Task: estimate the DFT (PBE) result for Fe2Ni2SiP [Pmc21].
Answer: cell volume per atom 11.1 Å³ per atom

Task: estimate the PET-OMat-S (machine-learned potential) result for ordered Sn$_{0.25}$Ge$_{0.75}$S [C2/m, monoclinic] ((001) biaxial strain, ε = -1%).
Answer: cell volume per atom 21.2 Å³ per atom

Q: What does PET-MAD-S 1.6 (machine-learned potential) give for GaAlInP3 [P3m1]?
A: The min. optical phonon freq. at Γ (imag. as negative) is 61.27 1/cm.

Task: estimate the DFT (r2SCAN) result for MgCuNiF$_{6}$ [P$\bar{3}$1c, trigonal].
Answer: largest local spin magnetic moment μ$_{spin}$ 1.780 μ_B

Q: What does PBE+D3 give for GaAlPSb [P3m1, trigonal]?
A: The cell volume per atom is 25.0 Å³ per atom.

Q: What does DFT (r2SCAN) give for VWNbO$_{6}$ [Cm, monoclinic]?
A: The total magnetic moment per atom is 0.27 μ_B/atom.

Task: estimate the DFT (r2SCAN) result for TaPt$_{3}$ [Pmmn, orthorhombic] ((001) biaxial strain, ε = -2%).
Answer: DOS within ~0.2 eV of E$_{F}$ 0.514 states/eV per atom, E(ε) − E(0) 19.27 meV/atom and mean biaxial stress (tension positive) -10.07 GPa

Q: What does DFT (r2SCAN) give for YAgOSe [R3m] (remark: doubtful: it includes the strain energy of another functional's geometry)?
A: The ΔH$_{f}$ is -1.84 eV atom⁻¹.

Q: What does DFT (PBE) give for GaAl$_{2}$As$_{3}$ [P3m1, trigonal] ((0001) biaxial strain, ε = -2.4%)?
A: The cell volume per atom is 22.8 Å³ per atom.

Q: What does DFT (PBEsol) give for NbZr$_{2}$O$_{6}$ [I4/mmm, tetragonal] ((110) biaxial strain, ε = +1.2%)?
A: The ε$_{zz}$ (z normal to the (110) plane) is -0.608 %.

Q: What does DFT (PBEsol) give for PdNi$_{3}$GeSi$_{3}$ [Pm, monoclinic]?
A: The ΔH$_{f}$ is -0.51 eV atom⁻¹.

Task: estimate the DFT (PBE) result for Ba$_{2}$Mg$_{17}$Co$_{4}$ [I$\bar{4}$2m, tetragonal].
Answer: total magnetic moment per atom 0.00 μ_B/atom

Task: estimate the DFT (PBE) result for SrPbRu$_{2}$O$_{6}$ [I$\bar{4}$2m, tetragonal] ((001) biaxial strain, ε = +0.5%).
Answer: total magnetic moment per atom 0.36 μ_B/atom

Q: What does DFT (PBE) give for FePtPdNi [P2/m] (+1.5% uniaxial strain along [100])?
A: The total magnetic moment per atom is 1.14 μ_B/atom.

Task: estimate the DFT (PBEsol) result for HfZrTiN3 [P3m1].
Answer: a-axis length 3.136 Å, unit-cell parameter c 7.639 Å, D$_{calc}$ 9.177 g/cc, mean NN distance 2.191 Å, shortest N–neighbor distance in the first coordination shell 2.140 Å and longest N bond length in the first coordination shell 2.283 Å

Task: estimate the RPBE result for barium aluminum tantalate (Ba$_{2}$AlTaO$_{6}$) [Fm$\bar{3}$m, cubic].
Answer: m$_{e}$* 0.90 mₑ